| crystal | space group | case | theory | remark | result |
|---|---|---|---|---|---|
| SnGeSiN4 | Imma, orthorhombic | - | MS0 | doubtful: it includes the strain energy of another functional's geometry | E_form -0.1 eV/atom |
| InB3N2Sb2 | P-4m2 | - | GGA-PBEsol | - | lowest zone-center optical phonon frequency (negative if imaginary) -528.4 1/cm |
| Y4BNS2 | P2/m, monoclinic | - | GGA-PBEsol | - | intrinsic resistivity at 300 K 46 μΩ·cm |
| FeVNb | Imma, orthorhombic | biaxially strained by -2.4% in the (010) plane | r²SCAN | - | distance from niobium to the furthest atom in its first coordination sphere 3.072 angstrom; (010) out-of-plane strain 1.894 % |